Calculated properties

amorphous In-Ga-O with In:Ga = 2:1, O atom (neighbours Ga at 1.95 Å (which has 4 O), In at 2.23 Å (6 O), In at 2.24 Å (5 O), In at 2.35 Å (6 O); 2.42 Å from the defect) at an O vacancy (charge 0; the missing O was bonded to 2 In and 1 Ga; nearest metals In at 1.9 Å, In at 2.1 Å, Ga at 2.2 Å, In at 3.6 Å and In at 3.6 Å), 1 eV broadening, energies calibrated against the measured ZnO peak by r2SCAN with a full core hole (remark: such values missed their lab check; a learned potential made the glass; it may ionize in a larger cell) → onset of the O K-edge absorption (where the cross-section reaches 0.25 Mb) 531.37 eV, centroid of the O K-edge absorption (over 528 to 548 eV) 538.17 eV, peak energy of the O K-edge absorption (1st of 3 peaks) 533.5 eV, peak energy of the O K-edge absorption (2nd of 3 peaks) 539.0 eV, peak energy of the O K-edge absorption (3rd of 3 peaks) 546.1 eV
amorphous InGaZnO4 of low density (5.53 g/cm³), O atom (neighbours Zn at 1.98 Å (which has 4 O), In at 2.15 Å (6 O), In at 2.40 Å (6 O), In at 2.40 Å (5 O)), defect-free, quenched sample 6, 1 eV broadening, energy scale calibrated to ZnO's measured peak by r2SCAN with half a core hole (remark: such values missed their lab check; a learned potential made the glass) → onset of the O K-edge absorption (where the cross-section reaches 0.25 Mb) 530.99 eV, centroid of the O K-edge absorption (over 528 to 548 eV) 538.26 eV, peak energy of the O K-edge absorption (1st of 2 peaks) 532.7 eV, peak energy of the O K-edge absorption (2nd of 2 peaks) 538.5 eV